Computed values

Q: What does r2SCAN give for ScPd4Au3 [I4/mmm]?
A: The average DOS within approximately ±0.2 eV of the Fermi level is 0.282 states/eV per atom.

Task: estimate the MS-PBEl result for the (1 0 0) surface plane of intermetallic Ca2In3 [Fdd2] (film 10.8 angstroms in thickness).
Answer: average DOS within approximately ±0.2 eV of the Fermi level 0.634 states/eV per atom

Q: What does PBEsol give for a (100) film of FeSb2O6 (about 9 Å thick, with Se for the outermost O)?
A: The average DOS within approximately ±0.2 eV of the Fermi level is 0.223 states/eV per atom, the electron spin polarization in an energy window around E_F is -62.07 % and the maximum local spin moment is 3.621 Bohr magnetons.

Task: estimate the PBEsol result for the (1 1 0) surface plane of intermetallic HfZr2Cu [P4/mmm] (film 6.7 angstroms in thickness).
Answer: average DOS within approximately ±0.2 eV of the Fermi level 1.504 states/eV per atom

Task: estimate the r²SCAN+SOC result for intermetallic TiAu2Zn2 [Cmcm].
Answer: average DOS within approximately ±0.2 eV of the Fermi level 0.394 states/eV per atom

Task: estimate the r²SCAN+SOC result for the (1 0 0) surface plane of silver arsenide (Ag8As) [I4/mmm] (film 17.3 angstroms in thickness).
Answer: average DOS within approximately ±0.2 eV of the Fermi level 0.313 states/eV per atom

Task: estimate the PBEsol result for the (010) surface of Sr2PtZn [Amm2] (6.7 Å film) (remark: doubtful).
Answer: average DOS within approximately ±0.2 eV of the Fermi level 0.534 states/eV per atom

Q: What does r²SCAN+D3(BJ) give for an ultrathin sheet of iron nickel telluride (Fe2NiTe2) [Ibam] (2-layer stack)?
A: The average DOS within approximately ±0.2 eV of the Fermi level is 0.613 states/eV per atom, the electron spin polarization in an energy window around E_F is -29.99 % and the maximum local spin moment is 3.118 Bohr magnetons.

Q: What does HSE06 give for the (0 1 0) surface plane of RuSc2GeSi [C2/m] (film 8.1 angstroms in thickness)?
A: The average DOS within approximately ±0.2 eV of the Fermi level is 0.630 states/eV per atom.

Q: What does PBEsol give for a (001)-oriented film of intermetallic BaSr (ca. 10 Å thick, outermost barium exchanged for cesium)?
A: The average DOS within approximately ±0.2 eV of the Fermi level is 1.316 states/eV per atom.

Task: estimate the r2SCAN result for a (001)-oriented film of Y5GeTe4 (ca. 9 Å thick, outermost yttrium exchanged for scandium).
Answer: average DOS within approximately ±0.2 eV of the Fermi level 0.527 states/eV per atom

Task: estimate the r2SCAN result for a (110)-oriented film of intermetallic ScPt2In (ca. 9 Å thick, outermost indium exchanged for gallium).
Answer: average DOS within approximately ±0.2 eV of the Fermi level 0.406 states/eV per atom